We ran HSE on a fluorine–magnesium defect pair (FO–MgSi) in α-quartz SiO2 in P3221, No. 154 and found that its pairing energy (EF = Ev + Eg/2, isolated defects minus complex) is 4.15 eV and its pairing energy (n-type limit, EF = Ec, isolated defects minus complex) is -1.06 eV.
We ran r²SCAN on a carbon–nitrogen defect pair (CAl–NO) in sapphire (Al2O3) (remark: C_Al–N_O(+4) has rearranged away from the named sites) and found that its pairing energy ((C_Al-N_O)⁴⁺ from C_Al⁺ + N_O³⁺, isolated defects minus complex) is 2.63 eV.
We ran HSE on Al on Hf's site next to Sc on Hf's site in monoclinic HfO2 in P21/c (remark: the host may rearrange around Al_Hf–Sc_Hf(0)) and found that its pairing energy (neutral pair from neutral constituents, isolated defects minus complex) is 1.64 eV.
We ran PBE0 on a gallium–strontium defect pair (GaZr–SrZr) in m-ZrO2 (remark: the host may rearrange around Ga_Zr–Sr_Zr(-1); the host may rearrange around Sr_Zr(0)) and found that its pairing energy ((Ga_Zr-Sr_Zr)⁻ from Ga_Zr⁻ + Sr_Zr⁰, isolated defects minus complex) is 1.45 eV.